DFT results

triclinic K15N16O16ClF32 (P1)
functional: r2SCANh
calculated energy gap: 3.73 eV

Ta28HgTe4Se4 (Cmcm)
functional: r2SCAN+rVV10
calculated energy gap: 0.00 eV

orthorhombic KBaNbS4 (Pnma)
functional: an optimally tuned hybrid with spin-orbit coupling
calculated energy gap: 3.64 eV

Zn12ScZrTi4O7N11 (Pm)
functional: HSE06
calculated energy gap: 1.98 eV